First-principles data

Within r2SCAN+rVV10, Ag5Hf2F13 (P1) is found to have an E_f of -2.63 eV per atom.